- (110)-oriented zinc-blende AlSb surface, 17.4 Å film: WC ionization energy 4.9 eV [experimental value: ionisation energy 5.22 eV (single crystal, (110) face, 2e+17 carriers per cm³, 300 K, p-type, photoemission threshold)]
- InGa3TeSe3 (P3m1), neutral antisite gallium on the indium sublattice, under -0.75% of biaxial strain in the (0001) plane (on the ordered crystal's own axes), 32-atom cell, from the pure elements: DFT (LDA) (remark: doubtful: it includes the strain energy of another functional's geometry) E_form -0.1 eV
- cubic Na2WO4, neutral antisite sodium on the tungsten sublattice, 56-atom cell: DFT (LDA) total magnetization of the cell 5.002 μ_B, largest atomic spin magnetic moment 0.904 μ_B
- (110)-oriented Zr2CO surface (P4/mmm), 9.2 Å film: SevenNet-l3i5 (machine-learned potential) surface energy γ 1.2 J m-2